Calculated properties

α-cristobalite SiO2(101) with single silanols (one OH per surface Si) at 4.9 per nm², reaction O-SiH2(NEt2)* + H2O + H2O → O-SiH2(OH)* + HNEt2 + H2O (co-reactant's ligand exchange; following O-H* + SiH2(NEt2)2 → O-SiH2(NEt2)* + HNEt2; the grafted Si is bonded to one O of the surface), 1.63 nm² surface cell by r²SCAN+rVV10 → product-state bond length of the newly formed Si–O bond 1.64 Å